DFT results

1. Sc4TaC4 (C2/m), isolated O solute atom: r2SCAN change of volume by one atom of O on C's site -4.1 Å³